1. β-Si₃N₄(0001) with surface group densities of 6.0 nm⁻² (OH) and 6.0 nm⁻² (NH), reaction O-[C3H9Si]* + MoCl5 → O-MoCl4* + [C3H9Si]Cl at a full inhibitor layer of (dimethylamino)trimethylsilane (bound by SiMe3(NMe2) + H* → SiC3H9* + C2H7N; 2.0 per nm²), less one molecule per cell,, 1.50 nm² cell, gas at 10 Pa: transition-state theory on HSE06-D3(BJ)//r²SCAN+rVV10 (remark: not checked against measurements; an unconfirmed saddle; its electronic state is in doubt; the slab has a lower form; with estimated vibrations) base-10 logarithm of the unimolecular rate constant from the adsorbed state in s⁻¹ at 400 °C -14.6
2. amorphous SiO2 with 4.1 OH per nm², reaction O-[C3H9Si]* + SiH2(NEt2)2 → O-SiH2(NEt2)* + [C3H9Si]NEt2 (SiH2(NEt2)2 = bis(diethylamino)silane) at a full inhibitor layer of (dimethylamino)trimethylsilane (bound by SiMe3(NMe2) + H* → SiC3H9* + C2H7N; 2.8 per nm²), 1.45 nm² cell, gas at 10 Pa: transition-state theory on rev-vdW-DF2//r²SCAN+rVV10 (remark: not checked against measurements; a higher saddle may lie on the way; an unconfirmed saddle; one patch of a glass that a learned potential made; the slab has a lower form; with estimated vibrations) base-10 logarithm of the unimolecular rate constant from the adsorbed state in s⁻¹ at 250 °C -9.5
3. bare (110) face of tungsten, reaction [CH3O3S]* + Hf(NMe2)4 → NMe2* + [CH3O3S]Hf(NMe2)3* (Hf(NMe2)4 = tetrakis(dimethylamido)hafnium) at a full inhibitor layer of methanesulfonic acid (bound by MeSO3H → CH3SO3* + ½ H2; 6.1 per nm²), less one molecule per cell,, 1.48 nm² cell, gas at 10 Pa: transition-state theory on optB88-vdW//r²SCAN+rVV10 (remark: not checked against measurements; a lower path may exist; an unconfirmed saddle; its electronic state is in doubt; with estimated vibrations) base-10 logarithm of the unimolecular rate constant from the adsorbed state in s⁻¹ at 250 °C -13.0
4. amorphous Al₂O₃ with 7.2 OH per 100 Å² of surface, reaction O-H* + MoCl5 → O-MoCl4* + HCl at a full inhibitor layer of phenol (bound by phenol + OH* → C6H5O* + H2O; 3.6 per nm²), 1.11 nm² cell, gas at 10 Pa: transition-state theory on optB88-vdW//r²SCAN+rVV10 (remark: not checked against measurements; from a constrained structure, not a true saddle; one patch of a glass that a learned potential made; the slab has a lower form; with estimated vibrations) base-10 logarithm of the unimolecular rate constant from the adsorbed state in s⁻¹ at 400 °C -5.7
5. amorphous HfO₂ with 6.7 OH per 100 Å² of surface, reaction O-H* + PCl3 → O-PCl2* + HCl, 1.19 nm² cell, gas at 10 Pa: transition-state theory on ωB97M-V//r²SCAN+rVV10 (remark: r2SCAN+rVV10 missed its lab check on sticking probabilities; one patch of a glass that a learned potential made; other bonds change too; with estimated vibrations) base-10 logarithm of the unimolecular rate constant from the adsorbed state in s⁻¹ at 250 °C 4.4
6. bare (0001) face of ruthenium, reaction Ru(C6H6)(chd) → Ru(chd)* + C6H6* (Ru(C6H6)(chd) = (benzene)(1,3-cyclohexadiene)ruthenium) at a full inhibitor layer of acetic acid (bound by AcOH → C2H3O2* + ½ H2; 7.6 per nm²), less one molecule per cell,, 1.57 nm² cell, gas at 10 Pa: transition-state theory on rev-vdW-DF2//r²SCAN+rVV10 (remark: not checked against measurements; a structure isn't fully relaxed; a surface atom is drawn up, over an unknown barrier; from a constrained structure, not a true saddle; its electronic state is in doubt; with estimated vibrations) base-10 logarithm of the unimolecular rate constant from the adsorbed state in s⁻¹ at 250 °C -55.5
7. bare TiN(100) slab, reaction AlHMe2 → C2H6Al* + H* (by C-H scission, with the H going to the surface's N; AlHMe2 = hydridodimethylaluminium), 1.16 nm² cell, gas at 10 Pa: transition-state theory on rev-vdW-DF2//r²SCAN+rVV10 (remark: this method missed its lab check on sticking probabilities; with estimated vibrations) base-10 logarithm of the unimolecular rate constant from the adsorbed state in s⁻¹ at 250 °C -0.8
8. amorphous Ta₂O₅ with 4.7 OH per 100 Å² of surface, reaction [C5H7O2]* + MoCl5 → Cl* + [C5H7O2]MoCl4* at a full inhibitor layer of acetylacetone (enol) (bound by Hacac + OH* → C5H7O2* + H2O; 3.1 per nm²), 1.27 nm² cell, gas at 10 Pa: transition-state theory on rev-vdW-DF2//r²SCAN+rVV10 (remark: not checked against measurements; a higher saddle may lie on the way; an unconfirmed saddle; one patch of a glass that a learned potential made; the slab has a lower form; with estimated vibrations) base-10 logarithm of the unimolecular rate constant from the adsorbed state in s⁻¹ at 400 °C 2.2
9. bare (110) face of molybdenum, reaction Hf(NMe2)4 → Hf(NMe2)3* + NMe2* (Hf(NMe2)4 = tetrakis(dimethylamido)hafnium) at a full inhibitor layer of butylphosphonic acid (bound by BuPO3H2 → PC4H10O3* + ½ H2; 5.9 per nm²), less one molecule per cell,, 1.54 nm² cell, gas at 10 Pa: transition-state theory on rev-vdW-DF2//r²SCAN+rVV10 (remark: not checked against measurements; a structure isn't fully relaxed; a surface atom is drawn up, over an unknown barrier; from a constrained structure, not a true saddle; the inhibitors move aside, over an unknown barrier; the reference layer relaxed to a lower form; with estimated vibrations) base-10 logarithm of the unimolecular rate constant from the adsorbed state in s⁻¹ at 250 °C -83.3